Compound & Space group & Theory & Electron effective mass m* [m₀] \\
\hline
Cs₂SnI₂Cl₄ & I4/mmm, No. 139 & r2SCAN+rVV10 & 0.42 \\
TlAg₂MoBr₈ & P1̄, No. 2 & r2SCAN+U+rVV10 & 1.90 \\